First-principles data

With hybrid DFT (HSE06), we obtain for a (110) slab of NbCo2Cu in Fm-3m (t_film = 6.1 Å) a WF of 4.52 eV.
With hybrid DFT (HSE06), we obtain for a (010) slab of Rb2CdZn2S4 in C2/m (t_film = 5.8 Å) a specific surface energy of 0.52 J/m^2.
With DFT (PBEsol), we obtain for a neutral N interstitial in Au12CuIn3 in Amm2 (32-atom cell, from the pure elements) a formation energy E_f of 2.81 eV.
With DFT-LDA, we obtain for TiVMo2Pd2 in Imma (remark: doubtful: it includes the strain energy of another functional's geometry) a formation energy referenced to the P4/nmm phases of VMoPd and TiMoPd of -6.849 meV/atom.
Calculations on Bi substituting for Nb in KNbO3 in Amm2 (1 in 6) with DFT (r2SCAN) yield a lattice parameter a of 4.068 Å, a unit cell dimension b of 5.693 Å, a cell length c of 5.696 Å, an average of the 6 shortest interatomic distances from the doping site of 2.091 Å and an atomic volume change ΔΩ/Ω0 of 1.359 %.
With DFT (PBEsol), we obtain for a (11-20) slab of PtAg3 in R-3m (t_film = 8.4 Å) a specific surface energy of 1.47 J/m^2.
With DFT (r2SCAN), we obtain for Al substituting for Ga in Ti5Ru4Ga in P4/mmm (1 in 4) a lattice parameter a of 3.084 Å, a cell length c of 15.38 Å, an average of the 14 shortest interatomic distances from the doping site of 2.891 Å and an atomic volume change ΔΩ/Ω0 of 0.145 %.
With PET-OMat-S (machine-learned potential), we obtain for LaCr2P2 in I4/mmm a GH of 54.24 GPa, a Hill-averaged Young's modulus of 133.0 GPa, a C11 of 144.9 GPa, a C12 of 56.95 GPa, a C13 of 54.37 GPa and a C33 of 112.3 GPa.